First-principles data

With r2SCAN, we obtain for tetragonal ordered BaZr0.75Ti0.25O3 in I4mm an electronic permittivity by r2SCAN of 4.77.
With r2SCAN, we obtain for orthorhombic Na3CuTe2 in Ibam an electronic permittivity by r2SCAN of 5.51.
With r2SCAN, we obtain for rhombohedral Rb6K2Na3InAl4F24 in R-3m an electronic permittivity by r2SCAN of 2.14.
Calculations on hexagonal Sr4CuSbTe3 in P63/mmc with r2SCAN yield an electronic permittivity by r2SCAN of 7.21.
With r2SCAN, we obtain for monoclinic Ca3(PO4)2 in P21/c an electronic permittivity by r2SCAN of 2.73.
With r2SCAN, we obtain for Be2PoTe in I-42d an electronic permittivity by r2SCAN of 7.60.
With r2SCAN, we obtain for Li2Mg2O3 in R-3m an electronic permittivity by r2SCAN of 2.92.
With r2SCAN, we obtain for InO in I4/mmm an electronic permittivity by r2SCAN of 5.33.
Calculations on orthorhombic OsSiS in Pmn21 with r2SCAN yield an electronic permittivity by r2SCAN of 15.40.